DFT results

## Eu(OH)I (C2/m)
r²SCAN results
total magnetic moment per atom: 1.75 μ_B/atom

## orthorhombic La6Zn5In (#65)
r²SCAN results
Vzz at the In nucleus: -1.13 ×10²¹ V/m²
EFG asymmetry parameter η at the In site: 0.24
In NQCC (absolute value): 21.1 MHz
highest-frequency In NQR line: 3.50 MHz

## monoclinic Au5In2 (#15)
r²SCAN results
average partial charge on gold by Bader partitioning: -0.35 e
average partial charge on indium by Bader partitioning: 0.89 e

## triclinic K2BrCl8 (#2)
HSE results
calculated band gap: 0.91 eV

## Rh2ZrSi (Cmcm)
r²SCAN results
Rh 4d PDOS per atom integrated over occupied states: 8.3
barycentre of the filled part of the Rh 4d band referenced to the Fermi energy: -2.79 eV
Zr 4d PDOS per atom integrated over occupied states: 2.9
barycentre of the filled part of the Zr 4d band referenced to the Fermi energy: -2.42 eV
Si 3p PDOS per atom integrated over occupied states: 2.7
barycentre of the filled part of the Si 3p band referenced to the Fermi energy: -4.15 eV

## monoclinic ScAuSb2 (#8)
r²SCAN results
Sb 5p PDOS per atom integrated over occupied states: 3.5
barycentre of the filled part of the Sb 5p band referenced to the Fermi energy: -2.95 eV

## tetragonal Sr2Au4Zn3Ge (#115)
r²SCAN results
Au 5d PDOS per atom integrated over occupied states: 9.8
barycentre of the filled part of the Au 5d band referenced to the Fermi energy: -4.93 eV
Zn 3d PDOS per atom integrated over occupied states: 10
barycentre of the filled part of the Zn 3d band referenced to the Fermi energy: -7.59 eV
Ge 4s PDOS per atom integrated over occupied states: 1.7
barycentre of the filled part of the Ge 4s band referenced to the Fermi energy: -8.55 eV

## rhombohedral KLi2LaBr6 (#146)
HSE results
calculated band gap: 5.53 eV

## TlCrSn2Cl8 (P-1)
r2SCAN+U+rVV10 shifted to the HSE06 gap results
zero-frequency electronic refractive index: 2.07
electronic contribution to the dielectric constant: 4.30
index of refraction at 589 nm: 2.16
birefringence in the long-wavelength limit: 0.107
birefringence at 589 nm: 0.123
Abbe no.: 17

## tetragonal Rb2SeCl4 (#139)
r2SCAN+rVV10 shifted to the HSE06 gap results
real part of the refractive index at 589 nm with the electric field perpendicular to c: 2.03
refractive index for 589 nm light polarised parallel to the c-axis: 1.59

## tetragonal MgZrCo2 (#123)
r²SCAN results
largest local spin moment inside an integration sphere: 1.35 μB

## ScZr3Rh12 (P4/mmm)
r²SCAN results
formation energy: -0.71 eV/atom

## Sc2GeP (Cmcm)
r²SCAN results
absorption cross section per particle volume (C_abs/V) for a small sphere immersed in water, 400 to 700 nm: 12 μm²/μm³
absorption cross section per particle volume (C_abs/V) for a small sphere immersed in water, 700 to 1350 nm: 6.0 μm²/μm³

## cubic Ba2CaFeO6 (#225)
r2SCAN+U results
volume per atom: 14.0 Å³ per atom

## monoclinic MgCuAu4 (#12)
r²SCAN results
unscreened Drude plasma energy: 7.49 eV
lowest principal unscreened plasma frequency: 6.75 eV
−ε1/ε2 at 633 nm: 1.7
solar absorptivity of the opaque material: 23 %
luminous transmittance T_lum for a 10 nm thin film: 41 %
spectral width of the indefinite-permittivity range: 0.00 eV

## monoclinic LiAlCl4 (#14)
r²SCAN results
elastic tensor component C44: 6.2 GPa
elastic tensor component C55: 7.7 GPa
elastic tensor component C66: 5.3 GPa
elastic tensor component C15: 1.8 GPa
elastic tensor component C25: -0.8 GPa
elastic tensor component C35: -0.2 GPa